DFT results

Calculations on the recoil ejection of AlF2 from the surface of reconstructed amorphous Al2O3 with F (kick along the outward normal to the group AlF2 as a whole with ligands that it shared with its neighbours, which has 4 Al-O and 2 F-Al bonds to the surface and whose Al lies 2.99 Å below the highest atom, 1.11 nm² cell at 0 K) with r2SCAN (remark: not checked against measurements; a learned potential made the glass) yield an unrelaxed removal energy of neutral AlF2 (all atoms fixed) of 13.09 eV.

With r²SCAN+rVV10, we obtain for a GaN(10-10) slab with 3.0 HBr per nm² adsorbed on its originally bare surface (0.99 nm² cell) a ΔE_vac vs. the unmodified surface (referenced to the potential deep in the slab) of 0.99 eV.

Calculations on a defect pair of Hf incorporated on the Ga sublattice and an O-site vacancy in β-Ga2O3 (on the Ga site with 6 O neighbours at a mean 2.00 Å and the O site with 3 Ga neighbours at a mean 1.87 Å, net spin 1 μB at charge +2 and 0 μB at charge +1, in a metastable form at charge +2) with HSE06 + one-dimensional multiphonon theory (remark: one charge is never the lowest (negative U); the pair isn't bound at some charges; the host also self-traps holes; the repulsion is overstated; such values missed their lab check badly, and real capture can be far faster) yield a hole capture cross-section σ_p at room temperature via direct multiphonon emission, defect charge q = +1 before capture of 2.8e-20 cm², a hole capture cross-section σ_p at 150 K via direct multiphonon emission, defect charge q = +1 before capture of 9.1e-22 cm², a hole capture cross-section σ_p at 450 K via direct multiphonon emission, defect charge q = +1 before capture of 1.3e-19 cm², a direct multiphonon rate coefficient for hole capture at room temperature into the defect with initial charge q = +1 of 1.7e-13 cm³/s and an E_a of the hole-capture cross-section σ_p(T) around 300 K (initial charge state q = +1) of 0.11 eV.

With ωB97X-D3(BJ), we obtain for the gas-phase ligand exchange Ni(tmeda)Cl2 + SiH2I2 → Ni(tmeda)ClI + SiH2ClI (tmeda: tetramethylethylenediamine) an internuclear separation of the reacting Ni–Cl bond in the first reactant of 2.21 Å, a Mayer bond order (MBO) of the reactive Ni–Cl bond in the first reactant of 0.83, a q(Ni) (Hirshfeld, reactant 1) of 0.28 e, a separation between the Si and I atoms of the second reactant's reacting bond of 2.41 Å, a MBO of the reacting Si–I bond in reactant 2 of 1.18 and a q_Hirshfeld(Si) in reactant 2 of 0.24 e.